First-principles data

At the r2SCAN+rVV10 level, a neutral S atom on Ge's site in clean (001) surface of germanium with 2×1 periodicity (1.28 nm² surface cell) (remark: this method missed its lab check; its electronic state is in doubt; may include the trapping of the dopant's carrier) shows an E_seg, 9th → 4th layer, between dimer rows (negative if favorable) of -0.32 eV.
According to binary-encounter-Bethe (BEB) theory on G0W0 levels//ωB97X-D3(BJ), gaseous Ta(NMe2)2 (name: bis(dimethylamido)tantalum) (remark: not checked against measurements) has a total EI cross section (50 eV) of 24.5 Å², a total EI cross section (70 eV) of 25.1 Å², a total EI cross section (100 eV) of 23.8 Å², a total EI cross section (200 eV) of 18.4 Å², a total EI cross section (500 eV) of 10.6 Å² and a total EI cross section (1000 eV) of 6.40 Å².
At the HSE06 (relaxed in HSE06) level, the F dopant at the O site of amorphous In-Zn-O with cation ratio In:Zn = 1:5 (average over sites) (remark: a learned potential made the glass; not checked against measurements; the sites that gave a value needn't be typical; some of the neutral vacancies are shallow in r2SCAN, and may ionise in a larger cell) shows a Fermi level, counted upwards from the conduction band minimum, at which the ion takes two electrons and parts into a neutral O vacancy and a distant ion (charge +1) of 0.81 eV.
At the DFT-PBEsol level, a 5-atom Pd cluster on monolayer MoSe2 (lowest form found, unreacted with the surface) (remark: the same calculation in r2SCAN+rVV10 missed its lab check) shows an energy released per atom when isolated adatoms aggregate into the cluster (positive if exothermic) of 0.29 eV, a ΔE for detaching one adatom to infinite separation on the surface of 0.48 eV, an E/atom above the bulk metal of 1.56 eV, an average binding energy per atom of the supported cluster, free-atom reference (positive = bound) of 2.88 eV and an energy cost of dividing into two surface-bound clusters with 3 and 2 atoms of 0.88 eV.
At the rev-vdW-DF2//r2SCAN+rVV10 level, Si(OEt)4 adsorbed on fluorinated rutile TiO2(110), with 5.2 terminal F and 5.2 bridging F per nm² (coverage 0.87 per nm², intact) (remark: not checked against measurements; depends on the slab's thickness; the surface is metastable, as it has a lower form; a bond of the surface opens) shows an adsorption energy E_ads (negative = exothermic) of -1.54 eV.
At the rev-vdW-DF2 level, SiH3 on the (111) surface of platinum shows a minimum adsorbate–surface Si–Pt distance of 2.34 angstrom and a length of the Si–H bond in the adsorbed state of 1.50 angstrom.
According to hybrid DFT (HSE06), a Mg-for-Sn substitution in rutile SnO2 [P42/mnm] (total spin moment of 1 μB in the -1 charge state and 0 μB in the -2 charge state) has a generalized coordinate change ΔQ, charge states -1/-2 of 3.01 amu^½ Å and a maximum atomic displacement between charge states -1 and -2 of 0.17 angstrom.
At the RPBE-D3(0) on r2SCAN+rVV10 geometries level, one Ne atom on free-standing pristine monolayer InSe (remark: r2SCAN+rVV10 missed its lab check on the few such cases measured) shows a physisorption energy (negative if bound) of -0.025 eV and an energy at the in-pore minimum relative to the free gas of 1.05 eV.